* N-on-O substitutional defect near the amorphous HfO2/amorphous InGaZn4O7 heterointerface, 6.7 Å into the a-InGaZn4O7 from interface 1: r²SCAN (remark: one site in one model; the glass itself may hold the carrier; includes a wider rearrangement of the stack; an unsure charge correction; its depth differs with its charge; the same calculation in HSE06 missed its lab check) transition level above valence band of amorphous InGaZn4O7 (+5/-1) 0.92 eV
* N on O's site with added H near the interface of amorphous Al2O3 on amorphous InGaZn4O7, 6.4 Å into the amorphous InGaZn4O7 from interface 1: TASK (remark: one site in one model; a metastable level in HSE06; the glass itself may hold the carrier; includes a wider rearrangement of the stack; the same calculation in HSE06 missed its lab check) transition level above valence band of amorphous InGaZn4O7 (+4/+3) 0.39 eV